Calculated properties

gaseous Al(SiH3)3 (name: tris(silyl)aluminium) was studied in ωB97M-V//ωB97X-D3(BJ), where its contribution of aluminum 3p atomic orbitals to the molecular orbital holding the excess electron in the relaxed anion equals 63 %, its contribution of hydrogen 1s atomic orbitals to the molecular orbital holding the excess electron in the relaxed anion equals 11 %, its contribution of aluminum 3s atomic orbitals to the molecular orbital holding the excess electron in the relaxed anion equals 10 %, its contribution of silicon 3p atomic orbitals to the molecular orbital holding the excess electron in the relaxed anion equals 6 %, its share of the attached electron's orbital in the relaxed anion not accounted for by the isolated atoms' occupied shells equals 9 % and its √⟨r²⟩ of the excess-electron orbital at the anion's equilibrium structure equals 2.2 Å.

Within scalar-relativistic MP2, the gallium–barium neutral-atom pair in isolation (pair energy minus the sum of the isolated-atom energies, lowest state found) (remark: not checked against measurements) is found to have a V(r = 0.4 Å) of 4808.1 eV, a V(r = 0.45 Å) of 3375.0 eV, a V(r = 0.5 Å) of 2438.1 eV, a V(r = 0.6 Å) of 1371.2 eV, a V(r = 0.7 Å) of 816.4 eV and a V(r = 0.8 Å) of 492.5 eV.

Within DFT-r2SCAN, a Zn atom (bonded to 4 O; 3.50 Å from the defect) at an O vacancy holding one H (charge +1; as H on metal; the missing O was bonded to 1 Ga and 3 Zn; nearest metals Zn at 1.7 Å, Zn at 1.8 Å, Zn at 2.6 Å, Ga at 3.2 Å and Ga at 3.2 Å) in amorphous Ga-Zn oxide (Ga:Zn = 1:1) (remark: not checked against measurements; a learned potential made the glass; includes a lasting rearrangement of the glass; without the cell's charged background, about 0.2 eV higher per unit of positive charge; with the core hole its sign may differ) is found to have an initial-state Zn 1s core-level binding energy shift relative to the Zn average in the defect-free film of 0.27 eV and a ΔE_B(Zn 1s, initial state) with respect to the same site in the defect-free cell of -0.04 eV.

An O vacancy (charge +1; the missing O was bonded to 2 Ga and 1 Zn; nearest metals Ga at 1.8 Å, Zn at 2.1 Å, Ga at 2.2 Å, Zn at 2.8 Å and Ga at 3.2 Å) in a-In–Ga–Zn–O with cation ratio In:Ga:Zn = 2:3:1 was studied in DFT-r2SCAN (remark: not checked against measurements; a learned potential made the glass; it may ionize in a larger cell; this form is never the stable one in HSE06), where its root-mean-square width of the entire electron spin resonance spectrum arising from indium, gallium and hydrogen hyperfine interactions equals 108.9 mT, its root-mean-square width of the entire electron spin resonance spectrum arising from indium, gallium and hydrogen hyperfine interactions (neglecting the nucleus that broadens it most) equals 24.5 mT and its fractional spin participation ratio in a supercell of approximately 170 atoms equals 0.036.

a monolayer of GeSe isostructural with SnS (optimized from a polar starting geometry) was studied in r²SCAN+rVV10 (remark: not checked against measurements), where its shortest Ge–Se interatomic distance for Ge with 5 neighbours equals 2.53 Å and its largest Ge-Se separation within the 5-atom coordination shell of Ge equals 3.45 Å.

Within DFT-r2SCAN, a Zn atom (bonded to 4 O; 2.49 Å from the defect) at an O vacancy holding two H (charge +2; as one H on metal and a hydroxyl; the missing O was bonded to 1 Ga and 2 Zn; nearest metals Ga at 1.8 Å, Zn at 1.9 Å, Zn at 2.9 Å, Ga at 3.3 Å and Zn at 3.4 Å) in amorphous In-Ga-Zn oxide (In:Ga:Zn = 1:1:4) (remark: such values missed their lab check; a learned potential made the glass; the sign means little, as η is near 1) is found to have a ⁶⁷Zn quadrupolar coupling constant C_Q of -12.2 MHz and an electric-field-gradient (EFG) asymmetry η of 0.93.

cation-codoped polar orthorhombic Hf0.5Zr0.5O2 containing Y (12.5% of cation sites) and W (6.25% of cation sites) (zero pressure, one Hf13Zr13Y4W2O64 SQS) was studied in DFT (LDA) (remark: not checked against measurements), where its VRH bulk modulus equals 208 GPa and its arithmetic mean of the Voigt and Reuss shear moduli equals 102 GPa.

the reaction Al(Me-amd)Cl2* → AlCl2* + Me-amd* on Al-terminated RuAl(100) (Me-amd: N,N'-dimethylacetamidinate) was studied in RPBE//rev-vdW-DF2 (remark: this method puts whole depositions too far uphill), where its reaction energy E_rxn, non-interacting separate adsorbates equals 0.13 eV.

Within ωB97X-D3(BJ), gaseous SnH3(NiPr2) (name: (diisopropylamido)trihydridotin) is found to have a max. bond angle H-Sn-N of 112 °.

Ta(NH2)(HF)F3 adsorbed on the N termination of epsilon-TaN(10-11) was studied in rev-vdW-DF2 (remark: this method missed its lab check), where its formation energy ΔE_f with respect to solid tantalum and gaseous HF, NH3 and H2 equals -7.55 eV.

Within optB88-vdW//rev-vdW-DF2, the reaction CH3CH(CH3)CH3* → CH3C(CH3)CH3* + H* on Ru(0001) (remark: not checked against measurements) is found to have a reaction energy E_rxn, non-interacting separate adsorbates of 0.17 eV.

Within PBE0-D3(BJ)//ωB97X-D3(BJ), electron-induced dipolar dissociation (DD) of an isolated Ag(PF3) molecule into Ag⁺ and [PF3]⁻ (remark: not checked against measurements) is found to have a thermodynamic energy threshold E_thr at 0 K of 7.96 eV.

Within DFT-HSE06, hydrogen in an interstitial position neighboring a substitutional carbon impurity at the oxygen site (H_i–C_O) in HfO2 [Pca2_1] (global-minimum configuration found for each charge state) (remark: not checked against measurements) is found to have a change in defect formation energy at -1.5% volumetric strain under hydrostatic deformation, charge state +1, Fermi level at the VBM of 129 meV, a change in defect formation energy at +1.5% volumetric strain under hydrostatic deformation, charge state +1, Fermi level at the VBM of -134 meV, an E_form(ε_biax = -2%) − E_form(ε_biax = 0), (001) plane, q = +1, E_F = E_V of 192 meV, an E_form(ε_biax = +2%) − E_form(ε_biax = 0), (001) plane, q = +1, E_F = E_V of -186 meV, a formation energy relative to the unstrained crystal at -1% strain under [100] uniaxial stress, charge +1, Fermi energy at the valence band edge of -11 meV and a formation energy relative to the unstrained crystal at +1% strain under [100] uniaxial stress, charge +1, Fermi energy at the valence band edge of 9 meV.

Within RPBE at r²SCAN's lattice, interstitial C next to interstitial H in C [Fd-3m] (charge -1, Cs symmetry) is found to have a C–H bond length at the defect of 1.021 Å.

Within DFT-r2SCAN, an In atom (bonded to 5 O; to 6 O without the defect; 2.39 Å from the defect) at an O vacancy (charge +2; the missing O was bonded to 3 In; nearest metals In at 2.3 Å, In at 2.4 Å, In at 3.0 Å, Ga at 3.5 Å and In at 3.6 Å) in low-density non-crystalline InGaZnO4 (mass density 5.53 g/cm³) (remark: such values missed their lab check, which had only other elements; a learned potential made the glass; includes a lasting rearrangement of the glass) is found to have a ¹¹⁵In quadrupole coupling C_Q (eQV_zz/h) of -238 MHz and an electric-field-gradient (EFG) asymmetry η of 0.56.

the gas-phase dissociation ZrPhCl3 → ZrPhCl2 + Cl was studied in r²SCAN-D4//ωB97X-D3(BJ) (remark: not checked against measurements), where its D_0 equals 5.13 eV.

Within DFT-PBEsol, O atoms randomly occupying interstitial sites in Al3Sc [Pm-3m] (5.8 for every 100 atomic sites of the perfect crystal) is found to have an RMS atomic displacement from lattice sites of 0.09 Å, a largest principal strain against the perfect crystal at equal volume (in any cell, uncertain by up to 2 points) of 0.2 %, a mean coordination number (CN) of an interstitial with Al atoms of 3 and a mean coordination number (CN) of an interstitial with Sc atoms of 1.

Within B2GP-PLYP-D3(BJ)//ωB97X-D3(BJ), gaseous SF5Br (name: bromopentafluorosulfur) (remark: not checked against measurements) is found to have a vertical ionisation energy (VIE) of 11.65 eV, an electron affinity at the fixed neutral geometry of 1.28 eV, an EA_adiab of 2.95 eV and an anion vertical detachment energy of 4.30 eV.

Within r²SCAN+rVV10, the reaction HF(g) → HF(surface, split or whole) on initially clean wurtzite ZnO(10-10) surface after adsorption of 0.7 HF molecules per nm² (1.34 nm² surface cell) (remark: not checked against measurements) is found to have a ΔE_r averaged over coverage from 0 to this value of -1.54 eV.

Within PBE0-D3(BJ)//ωB97X-D3(BJ), the gas-phase dissociative ionization e⁻ + Si(NHtBu) → Si + NHtBu⁺ (rearranged) + 2 e⁻ (remark: not checked against measurements) is found to have a thermodynamic energy threshold E_thr at 0 K of 9.08 eV.

Within DFT-r2SCAN, wurtzite Al0.75Sc0.25N with Si on 6.25% of the cation sites and compensating vacancies on 2.08% of the cation sites (stress-free, one quasi-random Al32Sc12Si3N48 cell, single domain) (remark: not checked against measurements) is found to have a piezoelectric coefficient e33 of 2.14 C m⁻², a piezoelectric coefficient e31 of -0.56 C m⁻², a piezoelectric coefficient e15 of -0.26 C m⁻² and an e31,f of -1.58 C m⁻².

the Σ49 (853)[-111] symmetric tilt grain boundary in bcc W was studied in DFT-r2SCAN, where its radius of the largest interstitial hole, to the nearest nucleus equals 2.12 Å.

Within a collision-limit estimate on r²SCAN-D4//PBE0-D3(BJ), the gas-phase reaction GaMeCl2 → GaCl2 + Me (remark: not checked against measurements) is found to have an upper-bound log10 k(p→∞) at 200 °C, with k in s⁻¹ of -14.4, an upper-bound log10 k(p→∞) at 300 °C, with k in s⁻¹ of -8.7 and an upper-bound log10 k(p→∞) at 400 °C, with k in s⁻¹ of -4.8.

Within a collision-limit estimate on CCSD(T)//PBE0-D3(BJ), the gas-phase reaction Hf(NH2)(OMe)3 → Hf(NH2)(OMe)2 + OMe (remark: not checked against measurements) is found to have an upper-bound log10 k(p→∞) at 200 °C, with k in s⁻¹ of -36.1, an upper-bound log10 k(p→∞) at 300 °C, with k in s⁻¹ of -26.4 and an upper-bound log10 k(p→∞) at 400 °C, with k in s⁻¹ of -19.6.

Within transition-state theory on r²SCAN+rVV10, the reaction Si-O + H2O → Si-OH + H-O of one molecule with one Si-O bond in amorphous silicon oxyfluoride (SiOF) whose F atomic fraction is 7% (represented by Si36F8O68) (at one Si–O bond (1.62 Å) chosen for its low-lying transition state, where the attacked Si has 1 F and 3 O neighbors and the leaving O has 2 Si neighbors and a bond angle of 135°) (remark: not checked against measurements; the glass is a bond-switching model; no tunnelling or back reaction) is found to have a log₁₀(k_0/s⁻¹) at 900 °C, with the zero-point term absorbed into the prefactor k_0 of 11.2.

The band of the antisymmetric Si-Cl stretch of Cl bonded to Si (one mode per cell) at the reacting site after the step SiH2Cl2(g) → SiHCl2* + H* (at the two atoms of one dimer (bare Si and bare C)) on clean (2 × 1) Si(001) surface (cell area 2.4 nm²) was studied in r²SCAN+rVV10 (remark: the product may have lower forms), where its bond length averaged over the stretching bonds equals 2.052 Å and its longitudinal Cartesian force constant between the bonded atoms equals 13.9 eV/Å².

Within transition-state theory on optB88-vdW//r²SCAN+rVV10, the reaction Ru(C6H6)(chd·H)* + H2 → Ru(chd·H)(H2)* + C6H6 (with further changes of bonds) on methylated amorphous SiO2 (a model of SiOCH), with 2.8 Si-CH3 and 1.4 OH per nm², carrying the product of O-H* + Ru(C6H6)(chd) → O-Ru(C6H6)(chd·H)* (1.45 nm² periodic slab, gas held at 10 Pa) (remark: not checked against measurements; a lower path may exist; one patch of a glass that a learned potential made; the slab may have a lower form) is found to have an Arrhenius activation energy referenced to the adsorbed state at 250 °C of 1.13 eV, a base-10 logarithm of the unimolecular rate constant from the adsorbed state in s⁻¹ at 250 °C of 1.3 and a log10 γ (γ = reaction probability per collision) at 250 °C of -11.5.

H⁺ loss from the rearranged gas-phase SbH2F⁺ ion to give SbHF was studied in ωB97M-V//ωB97X-D3(BJ) (remark: not checked against measurements), where its 0 K dissociation energy equals 6.85 eV.

Within DFT-PBEsol, an adsorbed ruthenium cluster of 3 atoms on clean α-MoO3(010) (best structure from the search, no reaction with the substrate) (remark: the same calculation in r2SCAN+rVV10 missed its lab check) is found to have an energy per atom to break the cluster up completely into isolated adatoms on the surface of 0.81 eV, an E/atom above the bulk metal of 2.19 eV and an E_b/n relative to isolated gas-phase atoms (positive = bound) of 5.58 eV.

Within one-shot HSE06 on r²SCAN+rVV10 orbitals and geometries, a free-standing (001) slab of polar orthorhombic (Pca21) ZrO2 with 6 cation layers (ε_biaxial = -3%, 1 OH⁻(ads) on P+ and 1 H⁺(ads) on P− per cell of area 25 Å², polar axis ∥ [001]) (remark: not checked against measurements; sensitive to the arrangement of H; the k-mesh can miss a band edge) is found to have a surface ionization energy at the positive end of the polarization of 6.74 eV, an ionization energy (IE) at the face with negative polarization charge of 7.48 eV, an EA of the positively polarized surface of 2.45 eV, a P− surface electron affinity of 3.19 eV and a calculated bandgap (counting any surface states) of 4.30 eV.

Within PBEsol ΔSCF on r²SCAN+rVV10 geometries, a C atom (in C4CoO4; bonded to O and Co, and to Co of the surface) of reacted Co2(CO)8 (split into 2 × C4CoO4 (on Co and Si)) on clean CoSi2(111) surface with Si–Co–Si trilayer termination (at a coverage of 0.91/nm²) (remark: its lab check passed, but had no case like this; other products may be lower) is found to have a C 1s core-level binding energy relative to E_F (calibrated against one experimental peak) of 285.87 eV.

rutile TiO2 codoped with 1 Be_Ti and 1 W_Ti per 8 f.u. (configuration: lowest energy found, geometry: stress-free, space group: P1, axes: ideal rutile with a ≤ b, single domain, 0 K, fixed strain) was studied in DFT-PBEsol (remark: the same calculation in r2SCAN+rVV10 missed its lab check; the rutile cell is partly reconstructed; the cell is polar, so this may be a frozen ferroelectric's response; undoped rutile TiO2 comes out much too soft), where its minimum principal static relative permittivity equals 46.2, its intermediate principal value of the static permittivity tensor equals 61.0 and its largest principal zero-frequency dielectric constant equals 77.4.